Calculations on InSb3Se6 (P2_1/m, no. 11) with HSE06 yield a theoretical least direct gap of 0.63 eV.

Calculations on the (001) facet of Sb16Se21S3 (P-1, no. 2) with r2SCAN+rVV10 yield a surface energy of 0.21 J/m².

With r2SCAN, we obtain for a V_N⁰ center in Ca2PtN2 (Immm, no. 71) (at the N-rich extreme) a defect formation energy of 1.54 eV.

Calculations on InAsTe3 (Cm, no. 8) with r2SCAN+rVV10 yield an energy of formation of -0.18 eV per atom.

With r2SCAN+U, we obtain for double perovskite Ca2CrWO6 a net moment of 0.00 μB per atom.

With r2SCAN+rVV10, we obtain for LaP7 (P21/c) an energy of formation of -0.54 eV per atom.

With HSE06, we obtain for PbLaCuS3 (Pnma, no. 62) a theoretical least direct gap of 2.33 eV and a theoretical band gap with spin-orbit coupling of 1.79 eV. As measured, PbLaCuS3 (orthorhombic) has a band gap of 1.5 eV (approximate).

Calculations on Ta3SI3Br4 (P3m1, no. 156) with r2SCAN yield an electronic permittivity by r2SCAN of 6.91.

With PBEsol, we obtain for the (210) surface of MgRu2Sb (Fm-3m) a work function of 4.07 eV.

With r2SCAN, we obtain for a V_K⁰ center in KAuHg (Pnma, no. 62) a change of the net moment by a vacancy of 0.00 μB.

With r2SCAN, we obtain for Hf5N2 (C2/c, no. 15) a density of 13.26 g/cm³, an energy above competing phases of 24 meV/atom, a cohesive energy of 7.07 eV/atom and a states at Fermi level of 0.56 per eV per atom.

With r2SCAN, we obtain for the (001) facet of AgHg2BS4 (I-42m, no. 121) a surface energy of 0.23 J/m².

With r2SCAN+U, we obtain for CsCrF4 (P-62m, no. 189) an energy of formation of -3.12 eV per atom.

Calculations on the (111) surface of NpNi4Pt (F-43m) with r2SCAN (remark: on the Np side of (111), with the saddle 0.62 eV below the gas) yield a barrier to splitting gaseous H2O in r2SCAN of 0.00 eV.

With the study of adsorption in HSE06 (starting from r2SCAN's structures), we obtain for the (110) surface of CrSnSbO6 (P42nm) an adsorption energy of CO by HSE06 of -0.62 eV.

With HSE06, we obtain for defect chalcopyrite CdGa2S4 (I-4) a net moment of 0.00 μB per atom.

With r2SCAN+rVV10, we obtain for CaMgPd (Pnma, no. 62) a theoretical band gap of 0.00 eV.

Calculations on Ba12V4O19 (P4/m) with r2SCAN yield a mean surface energy of the equilibrium shape of 0.60 J/m², a share of the equilibrium shape on its main form of face of 46 %, a flatness of the equilibrium shape of 1, an elongation of the equilibrium shape of 1.239, a sphericity of the equilibrium shape of 0.94 and a formation energy of a 5 nm particle of -2.790 eV per atom.

Calculations on the (130) facet of ZrIrCu (Cmcm, no. 63) with the study of adsorption in BEEF-vdW (on RPBE's structures) yield a spread of the adsorption energy of H over BEEF-vdW's ensemble of 0.09 eV.

Calculations on the (100) facet of Hf3TiC4 (Pm-3m, no. 221) with RPBE (remark: on the HfC side of (100), next to C and Hf) yield a barrier to splitting gaseous N2 in RPBE of 2.29 eV.

Calculations on the (0001) facet of V4InGaC2 (P-6m2, no. 187) (different surface termination) with r2SCAN yield a surface energy of 1.86 J/m².

With r2SCAN+rVV10, we obtain for Sr3In4Pb (Cmcm) a volume of 31.0 Å³ per atom.

With r2SCAN+rVV10, we obtain for the (01-15) facet of Y3N2 (R-3m, no. 166) a surface energy of 1.22 J/m².

Calculations on Li2Ni2C (P4/mmm, no. 123) with r2SCAN+rVV10 yield a net moment of 0.16 μB per atom.